Simulation summary

Within r2SCAN meta-GGA, a (21-31)-oriented Lu$_{2}$Rh$_{3}$Ge surface (R-3m) is found to have a γ$_{surf}$ of 1.8 J m⁻².
Within r2SCAN+rVV10, a (001)-oriented In$_{3}$AsSe$_{6}$ surface (Pm) is found to have a γ$_{surf}$ of 0.2 J m⁻².
a (041)-oriented Sr$_{3}$Ir surface (Cmcm) was studied in vdW-DF-cx, where its γ$_{surf}$ equals 0.5 J m⁻².
a (111)-oriented Os$_{3}$Ge$_{7}$ surface (Im-3m) was studied in r2SCAN meta-GGA (remark: perhaps lowered by a distortion), where its γ$_{surf}$ equals 1.2 J m⁻².
Within r2SCAN+rVV10, a (100)-oriented ordered Mg$_{0.8}$Zn$_{0.2}$Se surface (Cmc2$_{1}$) is found to have a γ$_{surf}$ of 0.5 J m⁻².
Within r2SCAN meta-GGA, a (01-18)-oriented MgSn$_{2}$O$_{3}$ surface (R-3) is found to have a γ$_{surf}$ of 0.1 J m⁻².
a (100)-oriented Pd$_{13}$Al$_{2}$ surface (C2/m) was studied in r2SCAN meta-GGA, where its γ$_{surf}$ equals 1.7 J m⁻².
Within r2SCAN meta-GGA, the (100) surface of Ba9Nb10O30 (P-1) is found to have a γ$_{surf}$ of 1.4 J m⁻².
Within r2SCAN+rVV10, the (10-2) surface of GeC6P2H18Cl4 (P21/c) is found to have a γ$_{surf}$ of 0.1 J m⁻².
The (100) surface of Sr2Pd2In (C2/c) was studied in r2SCAN meta-GGA, where its γ$_{surf}$ equals 0.7 J m⁻².
Within r2SCAN+rVV10, a (102)-oriented SrAg$_{2}$Bi$_{2}$ surface (P4/nmm) is found to have a γ$_{surf}$ of 0.7 J m⁻².
Within r2SCAN meta-GGA, a (110)-oriented NbNi$_{2}$ surface (Fd-3m) is found to have a γ$_{surf}$ of 2.6 J m⁻².
Within r2SCAN meta-GGA, a (10-13)-oriented Nb$_{2}$Co$_{3}$Ge surface (P6$_{3}$/mmc) is found to have a γ$_{surf}$ of 2.4 J m⁻².
Within r2SCAN meta-GGA, a (112)-oriented Si$_{2}$BP surface (I2$_{1}$2$_{1}$2$_{1}$) (remark: may be polar) is found to have a γ$_{surf}$ of 1.5 J m⁻².
a (0001)-oriented Sc$_{18}$Mo$_{2}$SeO$_{36}$ surface (P-3) was studied in r2SCAN meta-GGA, where its γ$_{surf}$ equals 0.8 J m⁻².
Within r2SCAN+rVV10, a (043)-oriented ordered In$_{0.9375}$Ga$_{0.0625}$Sb surface (Cm) is found to have a γ$_{surf}$ of 0.5 J m⁻².
a (20-21)-oriented Mg$_{2}$CdTeSe$_{2}$ surface (P6$_{3}$mc) was studied in r2SCAN+rVV10 (remark: perhaps lowered by a distortion), where its γ$_{surf}$ equals 0.5 J m⁻².
Within r2SCAN meta-GGA, a (001)-oriented TlCu$_{4}$S$_{3}$ surface (P4/mmm) is found to have a γ$_{surf}$ of 0.2 J m⁻².
Within r2SCAN meta-GGA, the (010) surface of Ba16Cu32O31Se (Imm2) is found to have a γ$_{surf}$ of 0.9 J m⁻².
a (310)-oriented W$_{2}$MnB$_{2}$ surface (P4/mbm) was studied in r2SCAN meta-GGA, where its γ$_{surf}$ equals 3.4 J m⁻².
Within r2SCAN meta-GGA, the (100) surface of Mg7NiTa16O48 (Fmmm) is found to have a γ$_{surf}$ of 1.3 J m⁻².
The (210) surface of NbRuP (Pnma) was studied in r2SCAN meta-GGA, where its γ$_{surf}$ equals 2.1 J m⁻².
a (101)-oriented In$_{2}$GeS surface (I-42d) was studied in r2SCAN+rVV10, where its γ$_{surf}$ equals 0.8 J m⁻².
Within r2SCAN meta-GGA, the (001) surface of BaTi2O5 (C2) (another cut) (remark: may be polar) is found to have a γ$_{surf}$ of 1.5 J m⁻².